DFT results

Calculations on CdSe (Pmmn, orthorhombic) with r²SCAN yield a calculated bandgap energy of 1.14 eV. When CdSe (phase not stated) is measured, the band gap is 1.8 eV (300 K, direct; wurtzite or zinc blende not distinguished).
With HSE06, we obtain for the (110) surface of Sn2OFBr (Cmme) (10.3 Å film) a calculated bandgap energy of 2.94 eV.
Calculations on Cs2LiFeCl6 (Fm-3m, cubic) with HSE12s (remark: not the ground state) yield a calculated bandgap energy of 3.39 eV.
Calculations on the (001) surface of ScCo4Sn2Ge4 (I-42m) (12.4 Å film) with HSE06 yield a calculated bandgap energy of 0.00 eV.
Calculations on a slab cut parallel to the (100) plane of ScHfSn (thickness ≈ 8 Å, indexed as {110} in the underlying tetragonal cell) with HSE06 yield a calculated bandgap energy of 0.00 eV.
Calculations on VCr2Mn(110) surface (F-43m, cubic) (t_film = 10.0 Å) with PBEsol (remark: doubtful) yield a calculated bandgap energy of 0.00 eV.
Calculations on TiNb2(001) surface (I4/mmm, tetragonal) (t_film = 9.6 Å) with HSEsol yield a calculated bandgap energy of 0.00 eV.
Calculations on NiCu5Al4(010) surface (Cm, monoclinic) (t_film = 6.1 Å) with HSE06 yield a calculated bandgap energy of 0.00 eV.